DFT results

AM05 predicts that SrPdAl (P-62m, #189) has a density of electronic states g(E) within roughly 0.2 eV on either side of the Fermi level of 0.557 states/eV per atom.
WC gives Ti2Pt6B (Fm-3m, #225) (remark: doubtful: it includes the strain energy of another functional's geometry) a heat of formation of -0.61 eV atom⁻¹.
optB88-vdW gives Ni5AgSe (P4/mmm, #123) (remark: doubtful: it includes the strain energy of another functional's geometry) a heat of formation of 0.11 eV atom⁻¹.
TM predicts that Cu2V2Se3S3 (Pm, #6) (+1.5% uniaxial strain along [001]) has a density of electronic states g(E) within roughly 0.2 eV on either side of the Fermi level of 0.578 states/eV per atom.
HSE12 predicts that Ag8Ni (I4/mmm, #139) (+3% biaxial strain in the (001) plane) has a cell volume per atom of 17.1 A^3/atom.
hybrid DFT (HSE06) predicts that Li3VO4 (P2/c, #13) (-2% uniaxial strain along [010]) has a lattice parameter a of 5.028 Å, a unit-cell parameter b of 5.696 Å, a unit-cell parameter c of 4.906 Å, a crystal density of 3.403 g/cc, a mean NN distance of 1.856 Å and a smallest first-neighbour distance of vanadium of 1.716 Å.
LAK predicts that Ge2ZnO3 (P2_1/m, #11) (on the lattice of Sn2ZnO3) has an electron effective mass m* of 0.87 m_e.
DFT (r2SCAN) predicts that Ba2NiAg3Si2 (P3m1, #156) has a lattice parameter a of 4.400 Å, a unit-cell parameter c of 11.38 Å, a crystal density of 6.203 g/cc, a mean NN distance of 2.727 Å, a smallest first-neighbour distance of silver of 2.596 Å and a d_max from Ag to its first coordination shell of 2.772 Å.
MS-PBEl gives Cu2MnAlO4 (P-3m1, #164) a density of electronic states g(E) within roughly 0.2 eV on either side of the Fermi level of 0.259 states/eV per atom, a spin polarisation near the Fermi level of 100 % and a largest local magnetic moment (spin contribution) of 3.757 Bohr magnetons.
DFT (r2SCAN) gives Ti4TaGe5 (P4/mmm, #123) a crystal density of 7.685 g/cc, a mean NN distance of 2.783 Å, a lattice parameter a of 2.893 Å, a unit-cell parameter c of 18.99 Å and a mean distance d_avg of the 12 nearest atoms from the Ge site of 2.825 Å.
DFT-PBEsol predicts that IrCo11 (P-62m, #189) has a cell volume per atom of 10.7 A^3/atom.
PET-OMAD-S+D3(BJ) (machine-learned potential) gives C2HCl5 (P2_1/c, #14) a cell volume per atom of 19.3 A^3/atom.
AM05 gives MgPbZnSe3 (P6_3mc, #186) (at 6 GPa) a direction-averaged hole mass m_h (harmonic mean) of 0.529 m_e.
DFT-PBEsol gives MnIr2Ge (Fm-3m) (remark: doubtful: the cell is unstable against strain in DFT) an elastic modulus C11 of 195.1 GPa, an elastic modulus C12 of 276.1 GPa and an elastic modulus C44 of 101.5 GPa.
r2SCAN+D3(BJ) gives Sr9Cd4Bi9 (Pbam) (-1% biaxial strain in the (010) plane) a cell volume per atom of 33.9 A^3/atom.
DFT-PBEsol gives MoPd8 (I4/mmm, #139) an isotropic shear modulus μ (Hill approximation) of 78.98 GPa, an isotropic Young's modulus in the Voigt–Reuss–Hill (VRH) scheme of 211.4 GPa, an elastic modulus C11 of 342.5 GPa, an elastic modulus C12 of 126.3 GPa, an elastic modulus C13 of 185.3 GPa and an elastic modulus C33 of 284.0 GPa.